First-principles data

compound	space group	functional	mean electron mass [electron masses]
MgHfSi2O7	C2	r2SCAN+D3(BJ)	0.73